Calculated properties

1. zinc-blende gallium monoarsenide [F-43m], tungsten interstitial, charge +2, spin 1, about C3v symmetry, nucleus: As with 4 Ga at 2.38 to 2.47 Å, 5.07 Å from the atom with the most spin, mean of 3 alike: r2SCAN on HSE06 geometries (remark: the isotropic part lacks core polarization; in a test radical the isotropic part was over 25% off the all-electron value) Fermi contact hyperfine constant of ⁷⁵As 18.0 MHz, ⁷⁵As anisotropic hyperfine constant b (A∥ = a + 2b) 3.95 MHz